DFT results

PBE+D3 run on ZnO (10-10), 5.7 Å film (remark: doubtful: it includes the strain energy of another functional's geometry) finished: surface formation energy = 1.04 J/m²
PET-OMAD-S+D3(BJ) (machine-learned potential) run on ordered W0.5Mo0.5S0.5Te1.5 (Pmn2_1) finished: Voigt–Reuss–Hill shear modulus = 44.95 GPa, polycrystalline Young's modulus (Hill) = 110.6 GPa, highest Gamma-point phonon wavenumber of the calculated cell = 391.9 cm-1, Poisson's ratio νH in the Hill approximation = 0.230